PBE+U gives Ba2V2Te2O11 [P21/m] a formation energy of -2.37 eV/atom.

Experimentally, MgWO4 (P2/c) has a formation enthalpy of -366.3 kcal/mol (298 K). rev-vdW-DF2 gives wolframite-type MgWO4 [P2/c] a formation energy of -2.60 eV/atom.

SCAN predicts that spinel zinc thiochromite has a formation energy of -1.09 eV/atom.

In experiments on CdSnAs2 (I-42d), the formation enthalpy is -60.7 kJ/mol. r2SCANh predicts that chalcopyrite cadmium tin diarsenide has a formation energy of -0.21 eV/atom.